Simulation summary

trigonal InAlSeS [P3m1] by r2SCAN+D3(BJ) => maximum phonon frequency at Γ (simulation cell) 394.1 cm^-1
hexagonal niobium carbide [P-62m] by PET-OMAD-S (machine-learned potential) => maximum phonon frequency at Γ (simulation cell) 748.3 cm^-1
orthorhombic silicon ditelluride [Ibam] by optPBE-vdW => maximum phonon frequency at Γ (simulation cell) 390.6 cm^-1
RhAsSe [P213] by r²SCAN => maximum phonon frequency at Γ (simulation cell) 273.9 cm^-1
orthorhombic CsPSO₂ [Immm] by GGA-PBEsol => maximum phonon frequency at Γ (simulation cell) 1205 cm^-1
orthorhombic CrC₄ [Pnnm], on the lattice of CrB4 by PET-OMat-S (machine-learned potential) => maximum phonon frequency at Γ (simulation cell) 1359 cm^-1
monoclinic La₃P₂Se [C2/m] by PET-OMat-S (machine-learned potential) => maximum phonon frequency at Γ (simulation cell) 255.8 cm^-1
In2GaAlSb2As2 [P1] by HSE => maximum phonon frequency at Γ (simulation cell) 341.0 cm^-1, ΔH_mix relative to In₂GaAlAs₄ (I-4) and In₂GaAlSb₄ (I-4) 14.50 meV atom⁻¹
monoclinic Ba₄CuAuO₄Cl₂ [C2/m] by r²SCAN => maximum phonon frequency at Γ (simulation cell) 630.1 cm^-1, ΔH_mix relative to Ba₂AuO₂Cl (R-3m) and Ba₂CuO₂Cl (R-3m) 0.607 meV atom⁻¹
LuTaO4 [I41/a] by r²SCAN => maximum phonon frequency at Γ (simulation cell) 815.9 cm^-1
monoclinic ordered Cs₀.₂K₀.₈F [C2/m] by GGA-PBEsol => maximum phonon frequency at Γ (simulation cell) 257.1 cm^-1
CuAgZnSiTe4 [I-4] by SOGGA => maximum phonon frequency at Γ (simulation cell) 344.2 cm^-1
triclinic RbScC₂S₄O₂ [P-1] by GGA-PBEsol (remark: doubtful: two programs disagree under PBEsol) => maximum phonon frequency at Γ (simulation cell) 1420 cm^-1
hexagonal lead telluride [P6₃/mmc] by r²SCAN => maximum phonon frequency at Γ (simulation cell) 107.8 cm^-1
monoclinic MnCo₂Ni₂ [C2/m] by HSE (remark: doubtful) => maximum phonon frequency at Γ (simulation cell) 265.9 cm^-1
tetragonal Ca₄Mg₄Sn₃Ge [I4mm] by r²SCAN => maximum phonon frequency at Γ (simulation cell) 280.1 cm^-1, ΔH_mix relative to CaMgSn (P4/nmm) and CaMgGe (P4/nmm) 10.02 meV atom⁻¹
orthorhombic Cr₂W [Fmmm] by SevenNet-0 (machine-learned potential) => maximum phonon frequency at Γ (simulation cell) 234.4 cm^-1
trigonal SnPb₅Te₆ [P-31m] by HSE03 => maximum phonon frequency at Γ (simulation cell) 107.7 cm^-1, ΔH_mix relative to PbTe (P63/mmc) and SnTe (P63/mmc) 1.932 meV atom⁻¹
tetragonal CsCuPo [P4/nmm] by r²SCAN => maximum phonon frequency at Γ (simulation cell) 105.4 cm^-1
tetragonal LiCuIn₂Se₄ [I-42m] by HSE => maximum phonon frequency at Γ (simulation cell) 349.2 cm^-1
Ta2O5 [Pmmn], +4.5% biaxial strain in the (001) plane by GGA-PBEsol => maximum phonon frequency at Γ (simulation cell) 816.4 cm^-1, strain energy E_s 86.56 meV atom⁻¹, mean biaxial stress (tension positive) 20.30 GPa
orthorhombic In₂GaBP₄ [Pmm2] by r²SCAN => maximum phonon frequency at Γ (simulation cell) 608.9 cm^-1
LiNbO3-type zinc metagermanate [R3c] by HISS => maximum phonon frequency at Γ (simulation cell) 810.6 cm^-1
orthorhombic iron dicarbide [Pmmn] by PET-OMat-S (machine-learned potential) => maximum phonon frequency at Γ (simulation cell) 1489 cm^-1